First-principles data

Compound  Case  Method  Remark  Result
gaseous SiFI2  name: fluorodiiodosilyl radical  CCSD(T)//ωB97X-D3(BJ)  not checked against measurements  vertical ionization potential 8.40 eV; vertical electron affinity 2.14 eV; electron affinity E(optimized neutral) − E(optimized anion) 3.11 eV; vertical detachment energy (VDE) of the anion 3.62 eV
gaseous WCp2  name: bis(cyclopentadienyl)tungsten  PBE0-D3(BJ)//ωB97X-D3(BJ)  not checked against measurements  vertical ionization potential 5.82 eV; first adiabatic ionization energy 5.76 eV; vertical electron affinity 0.24 eV; electron affinity E(optimized neutral) − E(optimized anion) 0.32 eV; vertical detachment energy (VDE) of the anion 0.25 eV